Computed values

Formula & Symmetry & Case & Functional & Theoretical band gap [eV] \\
\hline
K2UO4 & I4/mmm & +3% biaxial strain in the (100) plane, other dimensions held & r2SCAN+rVV10+SOC & 1.67 \\
Pd$_2$Co$_3$Pt$_2$Ni & I-4m2, #119 & +0.75% (100) biaxial strain & hybrid DFT (HSE06) & 0.00 \\